Simulation summary

compound	symmetry	case	functional	substitution energy [eV]
MoAl5	P6322	Zn substituting for Al (Zn_Al) (site 1 of 3), substitution level 1/30	DFT-r2SCAN	0.4
HfSSe	-	I substituting for Se (site 1 of 3) in a sheet, 1 in 9	PET-OMAD-S (machine-learned potential)	0.2
Zr3TiPt4Si4	Pm	Pd substituting for Pt (Pd_Pt) (site 4 of 4), substitution level 1/8	DFT-PBEsol	0.4
GaAl3O6	R3	Zn substituting for Ga (Zn_Ga), substitution level 1/4	DFT-PBEsol	3.1